First-principles data

zinc-blende GaP (space group F-43m), Mn on Ga's site by HSE06 hybrid DFT -> distance from the Mn atom to its nearest neighbour, P (charge 0) 2.39 Å, displacement of the Mn atom from the lattice site (charge 0) 0.04 Å, distance from the Mn atom to its nearest neighbour, P (charge -1) 2.40 Å, displacement of the Mn atom from the lattice site (charge -1) 0.04 Å